compound	space group	theory	result	expt.
DyPtCuGe2 (dysprosium platinum copper germanide)	#119	DFT (PBE)	crystallographic density Dx 10.51 g/cm3; energy relative to the most stable decomposition products 25 meV per atom; electronic density of states at the Fermi level N(EF) 0.35 per eV per atom	-
NiAs-type CuSn	#194	r2SCAN+rVV10	crystallographic density Dx 8.26 g/cm3; energy relative to the most stable decomposition products -10 meV per atom; energy of cohesion 3.82 eV per atom; electronic density of states at the Fermi level N(EF) 0.31 per eV per atom	-
KBaTa2S6 (potassium barium tantalum sulfide)	#187	r2SCAN+rVV10	crystallographic density Dx 5.13 g/cm3; energy relative to the most stable decomposition products 3 meV per atom; energy of cohesion 5.39 eV per atom; electronic density of states at the Fermi level N(EF) 0.09 per eV per atom	-
Li2FeW2O8 (lithium iron tungsten oxide)	#2	r2SCAN+U	crystallographic density Dx 6.79 g/cm3; energy relative to the most stable decomposition products -8 meV per atom	-
Hf6Zr2B3Te6	#166	r2SCAN+rVV10	crystallographic density Dx 9.59 g/cm3; energy relative to the most stable decomposition products 63 meV per atom; energy of cohesion 5.95 eV per atom; electronic density of states at the Fermi level N(EF) 0.56 per eV per atom	-
vacancy-ordered double perovskite Cs2WCl6	Fm-3m	r2SCAN+U+rVV10	crystallographic density Dx 4.14 g/cm3; energy relative to the most stable decomposition products -76 meV per atom	-
Sc3Mg2ZrSi4 (scandium magnesium zirconium silicide)	#38	r2SCAN meta-GGA	crystallographic density Dx 3.48 g/cm3; energy relative to the most stable decomposition products 17 meV per atom; energy of cohesion 4.70 eV per atom; electronic density of states at the Fermi level N(EF) 0.29 per eV per atom	-
high-pressure clinoenstatite (MgSiO3)	C2/c	r2SCAN meta-GGA	crystallographic density Dx 3.30 g/cm3; energy relative to the most stable decomposition products 9 meV per atom; energy of cohesion 6.04 eV per atom	MgSiO3 (phase not stated): density 3.192 g/cm³ (298 K, monoclinic crystals)
Rb2ThCl6 (rubidium thorium chloride)	#225	r2SCAN+rVV10	crystallographic density Dx 3.60 g/cm3; energy relative to the most stable decomposition products 64 meV per atom; energy of cohesion 4.24 eV per atom	-
Ba3Tc2O7	I4/mmm	HSE06 hybrid DFT	crystallographic density Dx 6.89 g/cm3; energy relative to the most stable decomposition products -6 meV per atom	-
RhAuSn2	P-3m1	r2SCAN meta-GGA	crystallographic density Dx 10.80 g/cm3; energy relative to the most stable decomposition products -21 meV per atom; energy of cohesion 4.18 eV per atom; electronic density of states at the Fermi level N(EF) 0.40 per eV per atom	-
Li3CrF6	P-31c	r2SCAN+U	crystallographic density Dx 3.07 g/cm3; energy relative to the most stable decomposition products 10 meV per atom	-
intermetallic LiCeMgHg	#216	r2SCAN meta-GGA	crystallographic density Dx 6.57 g/cm3; energy of cohesion 2.25 eV per atom; electronic density of states at the Fermi level N(EF) 0.104 per eV per atom	-
H3B7O9	C2	DFT (PBE)	crystallographic density Dx 0.74 g/cm3; energy of cohesion 5.99 eV per atom	-
LuB3O6	#146	DFT (PBE)	crystallographic density Dx 6.16 g/cm3; energy of cohesion 6.76 eV per atom	-
IrSbP	#14	r2SCAN meta-GGA	crystallographic density Dx 10.23 g/cm3; energy relative to the most stable decomposition products -11 meV per atom; energy of cohesion 4.98 eV per atom	-
Zr3Ti2Sn3C (zirconium titanium tin carbide)	#193	DFT (PBEsol)	crystallographic density Dx 7.46 g/cm3; electronic density of states at the Fermi level N(EF) 0.70 per eV per atom	-
CsAuTe (cesium gold telluride)	#51	r2SCAN meta-GGA	crystallographic density Dx 6.18 g/cm3; energy relative to the most stable decomposition products -71 meV per atom; energy of cohesion 2.96 eV per atom	-
ZrNbGa	P4/nmm	r2SCAN meta-GGA	crystallographic density Dx 7.43 g/cm3; energy relative to the most stable decomposition products 7 meV per atom; energy of cohesion 5.49 eV per atom; electronic density of states at the Fermi level N(EF) 0.80 per eV per atom	-
NaCl (sodium chloride)	#194	DFT (PBE)	crystallographic density Dx 1.73 g/cm3; energy relative to the most stable decomposition products 31 meV per atom; energy of cohesion 3.07 eV per atom	NaCl (Fm-3m): cohesive energy 3.28 eV per atom; NaCl (halite, Fm-3m): density 2.165 g/cm³ (298 K)
LiCeO2 (lithium cerium oxide)	#14	r2SCAN+U	crystallographic density Dx 5.85 g/cm3; energy relative to the most stable decomposition products 12 meV per atom	-
HgZn2Cl6 (mercury zinc chloride)	#12	r2SCAN+rVV10	crystallographic density Dx 4.39 g/cm3; energy relative to the most stable decomposition products 54 meV per atom; energy of cohesion 2.51 eV per atom	-
RbRuI3 (rubidium ruthenium iodide)	#194	r2SCAN meta-GGA	crystallographic density Dx 5.12 g/cm3; energy relative to the most stable decomposition products 110 meV per atom; energy of cohesion 2.83 eV per atom	-
CaPbF4 (calcium lead fluoride)	#141	r2SCAN meta-GGA	crystallographic density Dx 5.84 g/cm3; energy relative to the most stable decomposition products 19 meV per atom; energy of cohesion 4.78 eV per atom	-
USbS	#139	r2SCAN+rVV10	crystallographic density Dx 8.88 g/cm3; energy relative to the most stable decomposition products 23 meV per atom; energy of cohesion 5.22 eV per atom; electronic density of states at the Fermi level N(EF) 0.48 per eV per atom	-
BaS2O7	C2	r2SCAN meta-GGA	crystallographic density Dx 3.31 g/cm3; energy relative to the most stable decomposition products 26 meV per atom; energy of cohesion 4.70 eV per atom	-
NaCrBr3 (sodium chromium bromide)	#62	r2SCAN+rVV10	crystallographic density Dx 4.18 g/cm3; energy relative to the most stable decomposition products 33 meV per atom; energy of cohesion 3.14 eV per atom	-
rocksalt NaF	#225	r2SCAN meta-GGA	crystallographic density Dx 2.88 g/cm3; energy relative to the most stable decomposition products -639 meV per atom; energy of cohesion 3.93 eV per atom	density 2.79 g/cm³ (cubic, single crystal, 298 K), cohesive energy 760 kJ/mol, or 3.94 eV per atom (atomization energy of the solid, per formula unit)
WTe2	P-3m1	r2SCAN+rVV10	crystallographic density Dx 9.35 g/cm3; energy relative to the most stable decomposition products 37 meV per atom; energy of cohesion 4.55 eV per atom	WTe2 (Pmn21): density 9.43 g/cm³
intermetallic CaCo2Zn3	#191	DFT (PBE)	crystallographic density Dx 6.18 g/cm3; energy relative to the most stable decomposition products 81 meV per atom; energy of cohesion 2.64 eV per atom; electronic density of states at the Fermi level N(EF) 0.53 per eV per atom	-
LiMo3C2O2	#194	r2SCAN meta-GGA	crystallographic density Dx 7.48 g/cm3; energy relative to the most stable decomposition products -30 meV per atom; energy of cohesion 6.07 eV per atom; electronic density of states at the Fermi level N(EF) 0.15 per eV per atom	-
CsCdI3 (cesium cadmium iodide)	#194	DFT (PBE)	crystallographic density Dx 4.54 g/cm3; energy relative to the most stable decomposition products 40 meV per atom; energy of cohesion 2.07 eV per atom	-